First-principles data

Task: estimate the HSE result for La2Pt2SbAs (C2/m).
Answer: E_f -1.47 eV per atom

Task: estimate the HSE result for tetragonal Rh2CoSb.
Answer: E_f -0.61 eV per atom

Task: estimate the N12 result for Mo5As2P3 (P-6m2).
Answer: E_f -0.72 eV per atom

Task: estimate the PET-OMat-S (machine-learned potential) result for In7N2P4As (R3m).
Answer: E_f -0.02 eV per atom

Task: estimate the r2SCAN+rVV10 result for MgSe2 (Pnnm).
Answer: E_f -0.96 eV per atom

Task: estimate the HSE result for VNiSi (Imma).
Answer: E_f -0.56 eV per atom

Q: What does HSE give for stannite-type Cu2MnGeSe4?
A: The E_f is -0.54 eV per atom.

Task: estimate the HSE result for Pt2InF8 (C2/m) (remark: doubtful: it includes the strain energy of another functional's geometry).
Answer: E_f -1.67 eV per atom

Q: What does MACE-MPA-0 (machine-learned potential) give for LaRu2Ge2 (I4/mmm)?
A: The E_f is -0.70 eV per atom.

Q: What does MACE-MPA-0+D3(BJ) (machine-learned potential) give for Rb2SiGeH6 (Pm)?
A: The E_f is -0.22 eV per atom.

Q: What does r²SCAN give for indium vanadate (I41/amd)?
A: The E_f is -2.22 eV per atom.

Q: What does rMS-RPBEl give for La3Au3BiSbPH3 (R3)?
A: The E_f is -0.74 eV per atom.

Q: What does PET-MAD-S 1.6 (machine-learned potential) give for Ga3AlBP5 (Imm2)?
A: The E_f is -0.41 eV per atom.

Task: estimate the r²SCAN result for MgAgSb (F-43m).
Answer: E_f -0.27 eV per atom

Task: estimate the MACE-MPA-0 (machine-learned potential) result for Ti4RhCu3 (P4mm).
Answer: E_f -0.26 eV per atom

Task: estimate the rVV10 result for HfZrPtS6 (P3m1).
Answer: E_f -1.29 eV per atom